Simulation summary

We ran ωB97M-V//ωB97X-D3(BJ) on gaseous Ba(OH) (name: hydroxobarium) and found that its Ba(6s) character of the attached electron's orbital at the anion's equilibrium geometry is 86 %, its proportion of the additional electron's orbital in the relaxed negative ion not described by the free atoms' occupied shells is 13 % and its excess-electron orbital RMS radius (optimised anion) is 3.6 Å.